Relaxed structures from a DFT study of these cases:
- an O vacancy with 2 La in place of 2 Hf beside it near the interface of amorphous HfO2 on monolayer WSe2
- an O vacancy near the interface of amorphous HfO2 on monolayer WSe2

They can include metastable forms and reference structures, such as a clean host or a free molecule. Learned potentials proposed many of the starting structures, and made any amorphous part.

A periodic cell (H8Hf48La2O103Se32W16), relaxed in r2SCAN+rVV10:
209
Lattice="13.1978 0 0 0 11.4296 0 0 0 20.1295" pbc="T T T"
Se 1.933 0.466 1.536
Se 5.258 0.506 1.517
Se 8.625 0.473 1.481
Se 0.328 3.334 1.527
Se 3.595 3.323 1.549
Se 6.933 3.345 1.488
Se 10.28 3.338 1.491
Se 1.97 6.195 1.55
Se 5.239 6.198 1.5
Se 8.594 6.234 1.49
Se 11.902 6.198 1.521
Se 0.322 9.052 1.536
Se 3.576 9.065 1.531
Se 6.952 9.071 1.499
Se 10.266 9.074 1.53
Se 11.897 0.483 1.553
W 8.624 2.379 3.13
W 6.926 5.281 3.139
W 5.269 8.122 3.14
W 6.96 10.972 3.142
W 1.952 2.358 3.21
W 5.28 2.399 3.174
W 11.884 2.388 3.205
W 0.325 5.236 3.203
W 3.623 5.243 3.202
W 10.239 5.243 3.162
W 1.964 8.098 3.211
W 8.599 8.124 3.168
W 11.886 8.095 3.204
W 0.324 10.943 3.234
W 3.593 10.951 3.179
W 10.24 10.968 3.205
Se 7.008 3.366 4.749
Se 5.284 0.437 4.783
Se 8.573 0.504 4.844
Se 10.225 3.349 4.842
Se 5.288 6.233 4.809
Se 8.58 6.209 4.815
Se 6.93 9.065 4.812
Se 1.975 0.462 4.894
Se 11.875 0.489 4.892
Se 0.317 3.342 4.88
Se 3.599 3.317 4.852
Se 1.968 6.192 4.872
Se 11.866 6.185 4.866
Se 0.323 9.036 4.9
Se 3.635 9.045 4.85
Se 10.231 9.055 4.867
O 5.407 4.34 6.944
H 4.931 7.612 7.188
La 5.625 2.263 7.281
H 8.366 6.927 7.511
H 0.41 0.241 7.656
O 1.1 2.087 7.774
H 2.29 5.461 7.768
O 3.086 6.008 7.85
O 0.115 10.754 7.772
O 5.245 7.223 8.014
O 3.234 9.224 8.083
O 10.941 2.483 8.185
O 8.337 7.638 8.162
O 4.175 0.919 8.418
O 0.017 5.052 8.443
Hf 12.812 3.107 8.63
O 1.015 7.806 8.649
Hf 4.952 5.12 8.662
O 6.072 10.099 8.728
O 11.826 8.567 8.983
Hf 2.496 1.903 9.164
O 3.515 3.72 9.15
O 10.754 6.196 9.227
Hf 2.952 7.596 9.193
O 6.165 3.258 9.295
Hf 4.065 10.455 9.317
Hf 0.383 9.651 9.351
Hf 10.003 7.994 9.505
Hf 6.542 8.092 9.461
Hf 12.832 6.596 9.62
La 7.89 11.258 9.552
O 2.091 0 9.766
O 9.039 3.867 9.869
O 6.376 6.046 9.899
Hf 10.41 2.124 10.03
O 8.299 9.099 10.039
O 10.245 11.422 10.035
O 12.448 1.618 10.137
O 1.115 3.231 10.176
O 4.703 8.634 10.276
O 3.943 6.013 10.354
O 11.593 3.787 10.543
O 2.192 9.141 10.603
O 1.582 6.282 10.687
Hf 7.359 3.342 10.826
O 8.423 1.599 10.919
Hf 2.594 4.458 11.006
Hf 10.146 5.185 10.994
O 13.103 10.701 11.088
O 3.138 2.109 11.202
O 9.192 6.979 11.229
O 13.117 8.176 11.204
O 10.567 9.03 11.341
O 4.202 10.966 11.403
O 11.91 6.09 11.539
O 7.041 10.55 11.64
O 6.563 7.92 11.686
Hf 11.242 10.992 11.703
Hf 12.994 2.797 11.808
Hf 5.348 6.185 11.833
Hf 1.839 11.112 11.861
O 6.327 2.053 12.202
O 6.826 4.76 12.177
Hf 1.699 7.85 12.16
Hf 8.503 8.803 12.181
O 11.07 1.581 12.293
O 4.15 4.518 12.364
Hf 5.274 9.475 12.434
Hf 4.422 1.454 12.525
O 9.417 4.061 12.524
O 1.184 4.286 12.478
O 3.758 7.803 12.593
Hf 11.708 7.736 12.705
O 0.766 1.269 12.781
O 9.362 10.735 12.926
Hf 7.636 0.573 13.111
O 1.456 9.62 13.166
O 12.056 3.758 13.399
O 3.016 0.272 13.459
O 11.933 9.727 13.611
O 5.64 11.423 13.569
O 0.42 7.342 13.703
O 9.8 8.212 13.696
O 7.204 9.093 13.775
O 8.487 2.232 13.941
Hf 7.878 4.264 13.881
O 5.31 6.312 13.982
O 3.691 2.567 14.1
Hf 10.534 2.606 14.054
O 8.049 6.278 14.09
Hf 0.204 5.16 14.16
O 11.466 6.248 14.178
Hf 4.177 4.48 14.449
O 2.595 5.765 14.384
O 4.819 9.111 14.496
Hf 1.898 1.575 14.56
Hf 10.228 10.07 14.848
O 10.632 0.705 14.918
O 0.864 3.279 14.946
O 6.164 3.873 14.912
Hf 6.667 7.599 14.997
Hf 3.514 7.477 15.065
Hf 0.372 9.397 15.058
O 7.694 11.425 15.108
O 9.596 4.337 15.193
Hf 9.787 6.563 15.2
Hf 5.61 10.784 15.493
O 1.197 11.298 15.49
O 2.211 8.807 15.745
O 11.505 2.723 16.028
O 10.276 8.361 16.078
O 11.972 10.254 16.112
O 13.176 5.267 16.152
O 5.163 7.224 16.268
O 7.948 7.003 16.413
O 2.385 2.085 16.541
O 6.03 1.204 16.595
O 4.189 4.166 16.568
O 13.149 7.944 16.628
O 6.606 9.414 16.576
O 4.013 11.112 16.793
Hf 11.434 0.688 16.903
Hf 8.214 0.858 16.937
O 8.074 2.937 16.867
Hf 0.207 3.324 16.937
Hf 6.135 3.395 16.933
O 2.933 6.612 16.883
O 9.596 10.754 16.859
Hf 10.081 3.776 17.218
O 10.122 5.921 17.177
Hf 1.92 0.163 17.434
O 0.072 1.259 17.555
Hf 1.739 8.026 17.744
O 9.952 1.717 17.832
Hf 12.388 6.287 17.814
O 6.468 5.157 17.878
Hf 10.59 9.096 17.91
Hf 4.689 6.407 18.018
Hf 3.195 3.142 18.117
O 11.884 4.232 18.127
Hf 8.124 6.428 18.253
O 1.433 9.949 18.331
Hf 5.042 0.534 18.386
O 1.394 3.754 18.443
O 7.273 0.044 18.505
Hf 6.918 9.399 18.526
O 5.223 2.617 18.596
O 8.778 8.462 18.658
O 11.506 10.796 18.694
O 3.114 1.142 18.838
O 0.822 6.646 18.819
O 6.381 7.453 18.827
O 3.64 8.002 18.843
O 8.946 4.573 18.913
O 11.41 7.664 18.877
H 12.41 10.678 19.024
O 3.583 5.026 19.124
H 4.116 8.836 19.093
H 2.667 5.352 19.233
O 5.171 10.117 19.174
H 8.35 3.964 19.367

A periodic cell (H8Hf48La2O103Se32W16), relaxed in r2SCAN+rVV10:
209
Lattice="13.1978 0 0 0 11.4296 0 0 0 20.1295" pbc="T T T"
Se 1.856 0.412 1.512
Se 8.558 0.427 1.488
Se 11.816 0.433 1.545
Se 5.194 0.45 1.506
Se 0.246 3.288 1.515
Se 3.522 3.271 1.524
Se 6.871 3.3 1.48
Se 10.204 3.289 1.501
Se 11.832 6.14 1.537
Se 5.18 6.153 1.507
Se 8.532 6.185 1.503
Se 0.253 8.992 1.541
Se 3.513 9.008 1.535
Se 6.897 9.018 1.509
Se 10.198 9.02 1.538
Se 1.902 6.141 1.559
W 8.544 2.334 3.138
W 6.864 5.224 3.143
W 6.895 10.918 3.141
W 1.879 2.308 3.182
W 11.81 2.335 3.203
W 5.205 2.356 3.154
W 0.254 5.178 3.208
W 3.554 5.178 3.192
W 10.171 5.191 3.175
W 1.902 8.049 3.217
W 11.818 8.041 3.211
W 5.205 8.074 3.15
W 8.534 8.073 3.183
W 0.25 10.897 3.221
W 3.512 10.898 3.163
W 10.171 10.918 3.209
Se 5.197 0.388 4.744
Se 8.5 0.457 4.847
Se 3.521 3.255 4.83
Se 6.914 3.313 4.76
Se 10.152 3.293 4.847
Se 5.214 6.165 4.803
Se 8.51 6.154 4.826
Se 6.861 9.02 4.824
Se 1.902 0.42 4.874
Se 11.807 0.439 4.888
Se 0.252 3.281 4.869
Se 1.904 6.13 4.866
Se 11.8 6.13 4.877
Se 0.257 8.995 4.896
Se 3.569 9.005 4.857
Se 10.167 9.008 4.876
O 5.155 4.045 7
H 5.751 6.925 7.09
H 2.808 5.939 7.199
La 5.676 1.957 7.306
H 8.538 7.136 7.365
H 0.389 0.502 7.528
O 0.182 10.991 7.667
O 0.961 2.253 7.785
O 3.491 6.33 7.758
O 6.126 6.553 7.897
O 11.036 2.623 7.982
O 8.462 7.833 8.03
O 3.759 1.049 8.087
O 2.831 9.512 8.2
O 5.907 11.197 8.369
O 13.154 5.228 8.491
O 1.077 7.841 8.604
Hf 12.775 3.352 8.658
Hf 5.014 4.901 8.716
O 11.979 8.797 8.969
Hf 2.39 2.031 9.13
O 10.755 6.522 9.06
Hf 0.692 9.818 9.108
O 3.235 3.914 9.164
Hf 3.026 7.688 9.213
Hf 4.11 10.659 9.152
O 6.025 3.125 9.373
Hf 10.06 8.359 9.37
O 5.033 8.668 9.403
O 8.928 3.956 9.527
Hf 6.86 7.624 9.512
Hf 12.793 6.848 9.61
Hf 10.257 2.201 9.709
O 10.053 0.024 9.828
O 2.104 0.099 9.834
La 7.613 11.407 9.789
O 8.178 9.229 9.939
O 6.553 5.654 10.188
O 0.914 3.154 10.275
O 4.091 6.142 10.272
O 12.061 1.473 10.383
O 11.416 3.773 10.485
Hf 9.969 5.333 10.629
O 1.671 6.393 10.637
O 2.277 9.177 10.696
O 8.525 1.831 10.844
Hf 7.341 3.514 10.841
O 8.873 7.109 10.808
Hf 2.442 4.533 11.003
O 13.115 10.636 10.954
O 3.248 2.229 11.122
O 4.47 10.927 11.243
O 13.153 8.126 11.286
O 10.533 9.079 11.281
O 11.639 6.186 11.434
Hf 11.249 11.163 11.421
O 6.418 7.926 11.63
O 7.105 10.494 11.825
Hf 1.741 11.081 11.834
Hf 12.788 2.784 11.907
Hf 5.28 6.148 11.922
O 6.399 1.867 12.069
O 8.911 4.434 12.108
Hf 8.479 8.828 12.113
Hf 1.741 7.853 12.197
Hf 4.471 1.38 12.377
O 0.973 4.392 12.448
O 3.813 4.759 12.428
O 6.368 4.472 12.459
O 3.847 7.888 12.478
Hf 5.309 9.472 12.6
O 0.824 1.327 12.722
O 11.254 1.372 12.723
Hf 11.724 7.738 12.72
O 9.396 10.758 12.934
Hf 7.672 0.552 13.21
O 1.405 9.612 13.212
O 3.042 0.22 13.314
O 11.903 3.778 13.473
O 9.772 8.125 13.568
O 0.471 7.273 13.734
O 11.925 9.651 13.669
O 5.642 11.41 13.667
O 8.581 2.293 13.769
O 7.162 8.989 13.775
Hf 7.866 4.268 13.865
O 3.776 2.528 13.999
O 5.247 6.341 14.08
O 8.008 6.266 14.087
Hf 0.153 5.151 14.216
O 11.502 6.256 14.202
Hf 10.567 2.474 14.27
Hf 1.976 1.57 14.493
Hf 4.273 4.423 14.463
O 2.644 5.679 14.587
O 4.79 9.075 14.63
Hf 10.249 10.079 14.832
O 0.833 3.206 14.895
O 6.251 3.893 15.043
Hf 0.375 9.447 15.049
O 9.619 4.292 15.142
Hf 6.666 7.559 15.093
Hf 9.785 6.522 15.17
O 7.746 11.372 15.159
O 10.27 0.712 15.31
Hf 3.502 7.362 15.268
O 1.285 11.283 15.454
Hf 5.654 10.75 15.577
O 2.076 8.657 15.835
O 10.212 8.368 15.974
O 11.56 2.635 16.124
O 11.981 10.339 16.051
O 0.009 5.23 16.233
O 7.979 6.858 16.439
O 5.196 7.156 16.406
O 2.373 2.083 16.517
O 4.244 4.048 16.564
O 6.708 9.35 16.594
O 6.103 1.153 16.663
O 4.049 11.081 16.831
O 8.167 2.87 16.885
Hf 0.288 3.246 16.93
O 12.888 8.036 16.916
Hf 8.35 0.792 16.983
Hf 6.222 3.388 17.036
Hf 11.448 0.608 17.145
O 10.231 5.855 17.119
O 2.951 6.6 17.07
O 9.668 10.621 17.151
Hf 10.13 3.746 17.269
Hf 1.987 0.153 17.429
O 0.135 1.207 17.612
Hf 10.872 8.915 17.815
Hf 1.7 8.022 17.865
O 10.007 1.701 18.017
O 6.487 5.129 18.02
Hf 12.396 6.137 17.975
Hf 3.254 3.12 18.124
O 11.925 4.111 18.206
Hf 4.757 6.452 18.199
Hf 8.199 6.426 18.315
Hf 5.117 0.503 18.442
O 1.449 3.75 18.428
O 1.429 9.968 18.368
Hf 7.104 9.405 18.54
O 7.344 0.037 18.559
O 8.894 8.368 18.606
O 5.267 2.589 18.658
O 11.778 10.571 18.721
O 3.156 1.123 18.826
O 9.029 4.565 18.931
O 0.842 6.622 18.932
O 6.475 7.473 18.895
O 3.651 8.075 18.903
H 12.724 10.45 18.932
O 11.294 7.429 18.999
H 4.166 8.906 19.114
O 3.63 4.986 19.156
H 2.704 5.299 19.226
O 5.283 10.068 19.151
H 8.47 3.964 19.44

A periodic cell (H8Hf48La2O103Se32W16), relaxed in r2SCAN+rVV10:
209
Lattice="13.1978 0 0 0 11.4296 0 0 0 20.1295" pbc="T T T"
Se 1.871 0.437 1.513
Se 5.207 0.478 1.508
Se 8.57 0.454 1.488
Se 11.83 0.457 1.542
Se 0.261 3.313 1.519
Se 3.537 3.297 1.526
Se 6.884 3.326 1.483
Se 10.218 3.314 1.503
Se 5.192 6.175 1.509
Se 8.548 6.208 1.502
Se 11.853 6.159 1.549
Se 0.269 9.016 1.542
Se 3.527 9.032 1.535
Se 6.91 9.043 1.509
Se 10.213 9.045 1.538
Se 1.918 6.164 1.568
W 8.558 2.36 3.14
W 6.879 5.25 3.144
W 6.907 10.944 3.142
W 1.894 2.333 3.184
W 5.218 2.381 3.157
W 11.825 2.359 3.203
W 0.272 5.199 3.218
W 3.569 5.202 3.197
W 10.185 5.214 3.178
W 1.917 8.075 3.22
W 5.219 8.098 3.15
W 8.548 8.098 3.182
W 11.833 8.066 3.213
W 0.264 10.922 3.22
W 3.527 10.922 3.163
W 10.184 10.944 3.208
Se 5.21 0.414 4.748
Se 8.514 0.481 4.848
Se 3.535 3.279 4.833
Se 6.927 3.342 4.761
Se 10.167 3.316 4.85
Se 5.23 6.191 4.806
Se 8.525 6.181 4.827
Se 6.875 9.045 4.823
Se 1.916 0.443 4.874
Se 11.821 0.462 4.887
Se 0.266 3.3 4.874
Se 1.921 6.157 4.872
Se 11.814 6.155 4.881
Se 0.271 9.021 4.897
Se 3.585 9.03 4.857
Se 10.181 9.033 4.875
O 5.143 4.035 7.031
H 2.891 5.923 7.106
H 5.813 6.897 7.077
La 5.745 1.968 7.317
H 8.552 7.174 7.362
H 0.4 0.506 7.5
O 0.18 10.997 7.62
O 0.987 2.291 7.793
O 3.49 6.268 7.778
O 6.161 6.543 7.904
O 11.053 2.642 8.029
O 8.471 7.87 8.027
O 3.815 1.088 8.076
O 2.922 9.504 8.102
O 5.947 11.218 8.4
O 13.17 5.243 8.522
O 1.085 7.881 8.559
Hf 12.798 3.36 8.692
Hf 5.046 4.904 8.744
O 11.976 8.841 8.954
Hf 2.424 2.038 9.119
O 10.763 6.551 9.054
Hf 3.045 7.72 9.148
Hf 0.703 9.853 9.088
Hf 4.133 10.66 9.126
O 3.335 3.864 9.315
O 6.089 3.136 9.376
Hf 10.068 8.389 9.372
O 5.071 8.683 9.382
Hf 6.873 7.648 9.511
O 8.962 3.975 9.553
Hf 12.799 6.896 9.585
O 2.104 0.07 9.682
La 7.671 0.008 9.798
Hf 10.304 2.217 9.771
O 10.12 0.055 9.885
O 8.193 9.253 9.946
O 6.561 5.673 10.2
O 0.971 3.21 10.298
O 4.091 6.188 10.265
O 12.143 1.536 10.386
O 11.443 3.816 10.531
Hf 9.991 5.366 10.638
O 1.663 6.472 10.613
O 2.333 9.207 10.602
O 8.888 7.136 10.819
O 8.564 1.85 10.886
Hf 7.378 3.53 10.862
O 0.017 10.719 10.932
Hf 2.407 4.655 10.996
O 3.128 1.888 11.15
O 13.159 8.205 11.242
O 10.545 9.108 11.278
O 4.413 10.893 11.27
O 11.667 6.245 11.419
Hf 11.345 11.167 11.461
O 6.421 7.943 11.628
Hf 1.883 11.277 11.738
O 7.105 10.517 11.818
Hf 12.822 2.85 11.929
Hf 5.286 6.164 11.914
O 6.419 1.885 12.055
O 8.938 4.471 12.127
Hf 1.756 7.974 12.138
Hf 8.489 8.858 12.121
Hf 4.512 1.387 12.433
O 3.818 4.749 12.403
O 0.971 4.484 12.46
O 6.385 4.496 12.465
O 3.84 7.913 12.477
Hf 5.307 9.482 12.597
O 0.861 1.393 12.742
O 11.27 1.42 12.706
Hf 11.741 7.79 12.698
O 9.391 10.775 12.945
O 1.471 9.763 13.105
Hf 7.701 0.574 13.211
O 3.089 0.263 13.384
O 11.943 3.814 13.516
O 11.934 9.774 13.539
O 9.804 8.171 13.578
O 5.666 0.001 13.66
O 0.49 7.417 13.714
O 8.583 2.326 13.776
O 7.158 9.001 13.778
Hf 7.879 4.304 13.876
O 3.816 2.585 14
O 8.031 6.303 14.093
O 5.244 6.37 14.061
O 11.541 6.31 14.197
Hf 10.581 2.509 14.265
Hf 0.19 5.226 14.258
Hf 2.016 1.64 14.502
Hf 4.277 4.482 14.473
O 2.624 5.728 14.571
O 4.765 9.11 14.628
Hf 10.282 10.1 14.829
O 0.882 3.293 14.921
Hf 0.452 9.6 14.867
O 6.255 3.945 15.052
O 9.636 4.317 15.14
Hf 6.668 7.577 15.101
Hf 9.816 6.548 15.177
O 7.748 11.387 15.162
O 10.272 0.738 15.291
Hf 3.465 7.418 15.259
O 1.338 11.353 15.434
Hf 5.657 10.773 15.576
O 1.978 8.673 15.817
O 12.056 10.381 15.947
O 10.25 8.386 15.982
O 11.573 2.647 16.115
O 13.183 5.275 16.282
O 7.988 6.885 16.443
O 5.166 7.164 16.381
O 2.403 2.112 16.527
O 4.244 4.1 16.572
O 6.687 9.356 16.59
O 6.1 1.174 16.66
O 4.054 11.095 16.836
O 8.172 2.874 16.883
Hf 0.282 3.279 16.94
Hf 8.375 0.794 16.976
Hf 6.229 3.409 17.033
Hf 11.471 0.598 17.116
O 10.229 5.86 17.123
O 2.91 6.651 17.053
O 12.78 8.007 17.122
O 9.724 10.62 17.11
Hf 10.131 3.75 17.268
Hf 2 0.176 17.432
O 0.152 1.22 17.593
Hf 1.628 8.034 17.872
Hf 10.877 8.868 17.857
O 10.027 1.694 17.997
O 6.489 5.149 18.013
Hf 3.256 3.148 18.132
Hf 12.369 6.127 18.092
O 11.91 4.085 18.231
Hf 4.733 6.473 18.18
Hf 8.2 6.44 18.319
Hf 5.121 0.527 18.441
O 1.444 3.755 18.445
O 1.428 9.989 18.367
O 7.358 0.034 18.539
Hf 7.072 9.408 18.544
O 8.863 8.394 18.607
O 5.268 2.614 18.657
O 11.817 10.546 18.675
O 3.162 1.144 18.83
O 9.022 4.569 18.928
O 6.45 7.479 18.889
O 3.622 8.085 18.895
H 12.77 10.422 18.863
O 0.853 6.615 18.994
O 11.174 7.359 19.087
H 4.123 8.915 19.12
O 3.609 5.022 19.153
H 2.683 5.336 19.232
O 5.269 10.099 19.163
H 8.458 3.969 19.433

A periodic cell (H8Hf48La2O103Se32W16), relaxed in HSE06+D3(BJ):
209
Lattice="13.1978 0 0 0 11.4296 0 0 0 20.1295" pbc="T T T"
Se 1.883 0.392 1.525
Se 5.214 0.437 1.529
Se 8.577 0.411 1.501
Se 11.839 0.412 1.548
Se 0.27 3.271 1.529
Se 3.548 3.258 1.542
Se 6.889 3.284 1.504
Se 10.223 3.27 1.515
Se 5.2 6.131 1.53
Se 8.553 6.162 1.521
Se 6.915 8.998 1.527
Se 10.22 9 1.55
Se 1.927 6.121 1.582
Se 11.862 6.114 1.561
Se 0.281 8.972 1.556
Se 3.536 8.989 1.552
W 8.563 2.316 3.141
W 6.887 5.205 3.15
W 6.914 10.902 3.142
W 1.904 2.29 3.179
W 5.226 2.339 3.162
W 11.833 2.315 3.196
W 0.282 5.156 3.216
W 3.577 5.16 3.201
W 10.192 5.17 3.176
W 1.928 8.03 3.221
W 11.841 8.022 3.209
W 5.226 8.056 3.153
W 8.556 8.053 3.18
W 0.273 10.879 3.214
W 3.539 10.881 3.166
W 10.192 10.9 3.201
Se 5.223 0.374 4.741
Se 8.526 0.436 4.828
Se 3.539 3.235 4.818
Se 6.934 3.295 4.757
Se 10.176 3.271 4.833
Se 8.536 6.137 4.815
Se 5.239 6.15 4.796
Se 3.593 8.989 4.844
Se 6.884 9.004 4.808
Se 1.923 0.401 4.855
Se 11.829 0.419 4.865
Se 0.276 3.252 4.854
Se 1.929 6.113 4.858
Se 11.823 6.111 4.863
Se 0.279 8.979 4.879
Se 10.191 8.991 4.856
O 5.099 4.009 7.029
H 2.892 5.936 7.073
H 5.825 6.852 7.069
La 5.702 1.954 7.316
H 8.539 7.16 7.379
H 0.38 0.482 7.499
O 0.169 10.975 7.612
O 0.97 2.285 7.804
O 3.466 6.25 7.775
O 6.151 6.512 7.905
O 11.05 2.634 8.02
O 8.454 7.854 8.039
O 3.791 1.068 8.081
O 2.918 9.482 8.099
O 5.932 11.232 8.42
O 13.147 5.237 8.523
O 1.065 7.87 8.568
Hf 12.784 3.361 8.69
Hf 5.008 4.886 8.735
O 11.952 8.824 8.966
Hf 2.403 2.016 9.125
O 10.743 6.54 9.066
Hf 3.027 7.708 9.137
Hf 0.683 9.836 9.085
Hf 4.12 10.642 9.125
O 3.307 3.84 9.341
O 6.059 3.131 9.358
Hf 10.043 8.369 9.389
O 5.06 8.666 9.365
O 8.943 3.989 9.541
Hf 6.848 7.626 9.516
Hf 12.777 6.886 9.591
O 2.089 0.04 9.678
Hf 10.276 2.205 9.743
La 7.634 11.402 9.835
O 10.083 0.039 9.893
O 8.17 9.223 9.965
O 6.521 5.654 10.204
O 0.943 3.179 10.305
O 4.061 6.175 10.261
O 12.089 1.504 10.408
O 11.421 3.787 10.523
Hf 9.976 5.347 10.64
O 1.632 6.446 10.625
O 2.318 9.18 10.596
O 8.516 1.852 10.788
Hf 7.352 3.526 10.836
O 8.874 7.113 10.831
O 0 10.706 10.925
Hf 2.372 4.633 11.009
O 3.116 1.827 11.148
O 13.135 8.186 11.249
O 10.52 9.091 11.294
O 4.418 10.854 11.272
O 11.652 6.223 11.416
Hf 11.325 11.152 11.45
O 6.391 7.917 11.626
Hf 1.865 11.263 11.734
Hf 12.789 2.811 11.937
Hf 5.256 6.138 11.915
O 7.096 10.48 11.853
O 6.418 1.833 12.065
O 8.904 4.441 12.111
Hf 1.734 7.951 12.13
Hf 8.475 8.829 12.14
Hf 4.505 1.339 12.432
O 3.791 4.734 12.402
O 0.942 4.438 12.473
O 6.356 4.463 12.464
O 3.817 7.886 12.493
Hf 5.292 9.442 12.619
O 0.847 1.369 12.744
O 11.269 1.367 12.736
Hf 11.728 7.754 12.71
O 9.364 10.733 12.988
O 1.459 9.739 13.097
Hf 7.671 0.521 13.257
O 3.067 0.241 13.376
O 11.912 3.768 13.52
O 9.789 8.137 13.598
O 11.931 9.715 13.558
O 0.48 7.354 13.692
O 5.635 11.388 13.683
O 8.576 2.279 13.761
O 7.13 8.947 13.785
Hf 7.864 4.26 13.864
O 3.8 2.556 13.983
O 5.237 6.336 14.061
O 8.017 6.25 14.122
O 11.518 6.271 14.199
Hf 10.56 2.457 14.284
Hf 0.149 5.177 14.265
Hf 2.005 1.623 14.499
Hf 4.287 4.445 14.468
O 2.644 5.676 14.603
O 4.748 9.069 14.649
Hf 10.295 10.05 14.847
O 0.845 3.25 14.936
Hf 0.46 9.6 14.854
O 6.256 3.891 15.056
O 9.611 4.262 15.141
Hf 6.649 7.536 15.117
Hf 9.797 6.503 15.195
O 7.7 11.351 15.195
O 10.238 0.691 15.317
Hf 3.445 7.376 15.274
O 1.352 11.329 15.436
Hf 5.628 10.733 15.605
O 1.928 8.611 15.819
O 12.066 10.371 15.934
O 10.271 8.336 16
O 11.542 2.599 16.134
O 13.144 5.235 16.291
O 5.148 7.106 16.387
O 2.394 2.075 16.524
O 7.984 6.883 16.456
O 4.247 4.048 16.568
O 6.647 9.319 16.617
O 6.085 1.13 16.694
O 8.159 2.816 16.904
O 4.041 11.062 16.867
Hf 8.362 0.742 17
Hf 0.251 3.244 16.953
Hf 6.219 3.37 17.042
Hf 11.454 0.546 17.133
O 10.182 5.796 17.131
O 2.898 6.637 17.076
O 9.725 10.567 17.118
O 12.745 7.961 17.192
Hf 10.105 3.694 17.293
Hf 1.986 0.155 17.441
O 0.135 1.185 17.595
Hf 1.6 8 17.892
Hf 10.842 8.81 17.891
O 10.01 1.638 18.016
O 6.481 5.119 18.002
Hf 3.246 3.115 18.125
Hf 12.352 6.085 18.122
O 11.888 4.04 18.242
Hf 4.718 6.445 18.195
Hf 8.188 6.4 18.325
O 1.435 3.72 18.436
O 1.41 9.959 18.358
Hf 5.109 0.495 18.467
O 8.831 8.359 18.634
Hf 7.035 9.362 18.571
O 7.349 11.409 18.56
O 5.253 2.583 18.663
O 11.816 10.485 18.677
O 3.15 1.121 18.834
H 12.771 10.354 18.829
O 8.994 4.526 18.95
O 6.433 7.429 18.911
O 3.605 8.052 18.917
O 0.832 6.579 19.017
O 11.111 7.276 19.101
H 4.098 8.878 19.143
O 3.604 4.981 19.159
H 2.684 5.291 19.247
O 5.251 10.07 19.195
H 8.438 3.939 19.468
